- P diffusion along the coincidence interface of Ru(0001) with Si-terminated 3C-SiC(111), coincidence-site match of 4:3 surface cells, θ = 30°, SiC strain 1.4%, 1.4%: RPBE (remark: the same calculation in r2SCAN missed its lab check; an idealized interface) E_m of the substitutional P–Ru vacancy pair along [2-1-10] 0.97 eV, E_m of the substitutional P–Ru vacancy pair along [01-10] 0.97 eV, barrier to phosphorus migration by an interstitial or interstitialcy mechanism along [2-1-10] 0.79 eV, barrier to phosphorus migration by an interstitial or interstitialcy mechanism along [01-10] 0.79 eV